Q: What does r2SCAN, averaged at 300 K give for cubic caesium silver antimony chloride?
A: The mean hole mass is 0.479 mₑ.

Q: What does r2SCAN+D4, averaged at 300 K give for alpha-molybdic oxide?
A: The mean hole mass is 1.75 mₑ.